Computed values

Zr4Al11Ge in Pmmm was studied in r2SCAN meta-GGA, where its NN Al–Al separation equals 2.83 Å, its NN Al–Ge separation equals 2.83 Å, its NN Zr–Al separation equals 2.83 Å and its NN Zr–Ge separation equals 2.83 Å.
Within r2SCAN meta-GGA, ordered PdIn0.5Ga0.5 in P4/mmm is found to have a volume per atom of 16 A^3/atom.
Within r2SCAN meta-GGA, La3NiGa3Sn2 in P-62m is found to have a number of electrons in occupied 5d states per La atom of 2.2, a La 5d-band center vs. EF (occupied states) of -2.21 eV, a number of electrons in occupied 4f states per La atom of 0.2, a La 4f-band center vs. EF (occupied states) of -1.61 eV, a number of electrons in occupied 3d states per Ni atom of 8.8 and a Ni 3d-band center vs. EF (occupied states) of -1.96 eV.
Ra2EuWO6 in Fm-3m was studied in r2SCAN meta-GGA, where its volume-normalized absorption cross section of a small nanosphere in water (400–700 nm) equals 0.04 μm²/μm³ and its volume-normalized absorption cross section of a small nanosphere in water (700–1350 nm) equals 9.1 μm²/μm³.
Within r2SCAN meta-GGA, LaMgPd4 in F-43m is found to have a volume per atom of 19 A^3/atom.
Within r2SCAN+rVV10, InSn2Se3 in Immm is found to have a CIELAB lightness L* of 80, a CIELAB a* (+ red, − green) of 0.00, a CIE 1976 b* coordinate of -2 and a metric chroma C*ab of 2.
Within r2SCAN+rVV10 shifted to the HSE06 gap, PbRhH2F8 in C2/m is found to have a real part of the refractive index for E ∥ c at 589 nm of 1.58, a refractive index at 589 nm in a direction 19° from the b axis of 1.75 and a refractive index at 589 nm in a direction 23° from the a axis of 1.79.
Within r2SCAN meta-GGA, CoNi4Rh2Ir in P2/m is found to have an elastic stiffness constant C44 of 103 GPa, an elastic stiffness constant C55 of 92.2 GPa, an elastic stiffness constant C66 of 139 GPa, an elastic stiffness constant C15 of -31.6 GPa, an elastic stiffness constant C25 of 29.7 GPa and an elastic stiffness constant C35 of -1.9 GPa.
Nb2RhAu in P4/mmm was studied in r2SCAN meta-GGA, where its number of electrons in occupied 4d states per Nb atom equals 4.2, its Nb 4d-band center vs. EF (occupied states) equals -2.28 eV, its number of electrons in occupied 4d states per Rh atom equals 8.1, its Rh 4d-band center vs. EF (occupied states) equals -3.13 eV, its number of electrons in occupied 5d states per Au atom equals 9.5 and its Au 5d-band center vs. EF (occupied states) equals -5.30 eV.
La2Ir4AgGe3 in P-4m2 was studied in r2SCAN meta-GGA, where its Drude plasma frequency equals 3.25 eV, its rms Fermi velocity ⟨v_F²⟩^(1/2) equals 4.02 ×10⁵ m/s, its ρ0 × λ equals 19.9 ×10⁻¹⁶ Ω m², its ħω_p,min equals 2.37 eV, its largest principal value of ωp equals 3.61 eV and its electrical resistivity times electron mean free path (ρ·λ) for transport along the best axis equals 16.4 ×10⁻¹⁶ Ω m².
Sr2MgAu3Ge4 in P-4m2 was studied in r2SCAN meta-GGA, where its elastic stiffness constant C11 equals 108 GPa, its elastic stiffness constant C12 equals 40.6 GPa, its elastic stiffness constant C13 equals 63.8 GPa, its elastic stiffness constant C33 equals 116 GPa, its elastic stiffness constant C44 equals 29.7 GPa and its elastic stiffness constant C66 equals 29.1 GPa.
Within r2SCAN+U+rVV10, RbCdVCl6 in C2 is found to have a NN V–Cl separation of 2.39 Å, a NN Cd–Cl separation of 2.61 Å and a NN Rb–Cl separation of 3.23 Å.
Within r2SCAN meta-GGA, Ti6IrPd in I4/mmm is found to have a Drude plasma frequency of 3.32 eV, an rms Fermi velocity ⟨v_F²⟩^(1/2) of 2.60 ×10⁵ m/s, a ρ0 × λ of 12.5 ×10⁻¹⁶ Ω m², a ħω_p,min of 2.52 eV, a largest principal value of ωp of 3.66 eV and an electrical resistivity times electron mean free path (ρ·λ) for transport along the best axis of 10.5 ×10⁻¹⁶ Ω m².
Within r2SCAN meta-GGA, Ce2RhIr in P21/m is found to have a Drude plasma frequency of 3.47 eV, an rms Fermi velocity ⟨v_F²⟩^(1/2) of 2.91 ×10⁵ m/s, a ρ0 × λ of 12.8 ×10⁻¹⁶ Ω m², a ħω_p,min of 3.26 eV, a largest principal value of ωp of 3.61 eV and an electrical resistivity times electron mean free path (ρ·λ) for transport along the best axis of 12.1 ×10⁻¹⁶ Ω m².
InAl4Te7 in Pmn2_1 was studied in r2SCAN+rVV10, where its absolute value of the spin moment μS at the In site (SOC included) equals 0.18 μ_B.
Mg2TaPd9 in P4/mmm was studied in r2SCAN meta-GGA, where its volume-normalized absorption cross section of a small nanosphere in water (400–700 nm) equals 13 μm²/μm³ and its volume-normalized absorption cross section of a small nanosphere in water (700–1350 nm) equals 4.1 μm²/μm³.